DFT results

Task: estimate the r2SCAN+rVV10 result for a loss peak (mostly the bend of OH bonded to Si) in the infrared difference spectrum (after less before, reacting groups only, field normal to the surface, 20 cm-1 line width) of the step O-SiHCl2* + H2O → O-SiHCl(OH)* + HCl (earlier: SiHCl3 binds at O-H and loses Cl as HCl) on amorphous SiO2 slab bearing 4.1 OH per square nanometer of surface (1.5 nm² per periodic cell) (remark: such values missed their lab check in r2SCAN+rVV10; one small patch, and a learned potential made the glass; the product may have lower forms).
Answer: harmonic wavenumber 994 cm-1